First-principles data

Q: What does PBE0-D3(BJ) give for gaseous NbCl5(NHMe2)?
A: The shortest Nb-Cl distance (centre to ligand) is 2.266 Å, the longest Nb-Cl distance (centre to ligand) is 2.339 Å, the Nb-N distance (centre to ligand) is 2.399 Å, the intrinsic atomic orbital charge on the central Nb is 1.31 e and the Bader charge on the central Nb is 2.50 e.

Q: What does ωB97X-D3(BJ) give for gaseous NbCl5(CO) (name: carbonylpentachloroniobium)?
A: The shortest Nb-Cl distance (center to ligand) is 2.235 Å, the longest Nb-Cl distance (center to ligand) is 2.311 Å, the Nb-C distance is 2.414 Å, the smallest C-Nb-Cl angle is 80 degrees, the largest C-Nb-Cl angle is 180 degrees and the smallest Cl-Nb-Cl angle is 88 degrees.

Q: What does PBE0-D3(BJ) give for gaseous NbCl5(OMe2)?
A: The shortest Nb-Cl distance (centre to ligand) is 2.250 Å, the longest Nb-Cl distance (centre to ligand) is 2.322 Å, the Nb-O distance (centre to ligand) is 2.317 Å, the intrinsic atomic orbital charge on the central Nb is 1.32 e and the Bader charge on the central Nb is 2.52 e.

Task: estimate the PBE0-D3(BJ) result for gaseous NbCl5(py) (py: pyridine).
Answer: shortest Nb-Cl distance (centre to ligand) 2.265 Å, longest Nb-Cl distance (centre to ligand) 2.326 Å, Nb-N distance (centre to ligand) 2.375 Å, intrinsic atomic orbital charge on the central Nb 1.31 e and Bader charge on the central Nb 2.51 e

Task: estimate the ωB97X-D3(BJ) result for gaseous NbCl4(SMe) (name: tetrachloro(methanethiolato)niobium).
Answer: shortest Nb-Cl distance (center to ligand) 2.264 Å, longest Nb-Cl distance (center to ligand) 2.302 Å, Nb-S distance 2.327 Å, smallest Cl-Nb-Cl angle 92 degrees, largest Cl-Nb-Cl angle 170 degrees and smallest Cl-Nb-S angle 81 degrees